Calculated properties

formula	symmetry	system	theory	remark	result
La4Pt3Pb	Pmm2, No. 25	-	r²SCAN	-	lattice parameter along the a axis 4.173 Å; b-axis length 4.607 Å; c-axis lattice parameter 11.39 Å; density ρ 10.22 g/cm3; ⟨d_NN⟩ 3.013 Å; average distance from Pt to its 9 nearest neighbors 3.149 Å
Li8TeSe3O16	P2, No. 3	neutral vacancy on the lithium sublattice (V_{Li}) (site 3 of 5), 28-atom cell	r²SCAN	doubtful: the cell, or its vacuum, may be too small for this result	maximum site-projected spin moment 0.434 Bohr magnetons